formula, symmetry, case, method, result, experiment
TiS, -, "(10-10) film, about 8 Å thick, with Se for the outermost S", DFT-PBE, DOS within ~0.2 eV of EF 0.913 states/eV per atom; electron spin polarization in an energy window around EF 20.05 %; highest spin magnetic moment among all atomic sites 0.574 μB, -
W2MoS6, Cm, "neutral S vacancy (site 5 of 6), 36-atom cell, from the pure elements", rVV10, defect formation energy 3.1 eV, -
rhombohedral chromium trichloride, -, "2D sheet, 2-layer-thick film", rev-vdW-DF2, cleavage energy Ecl 0.2 J m-2, -
wurtzite MgTe, P63mc, "(10-10) surface, 15.8 Å film", DFT-PBE, theoretical band gap 2.5 eV, "bulk MgTe (β, wurtzite, P63mc): band gap = 3.49 eV (direct)"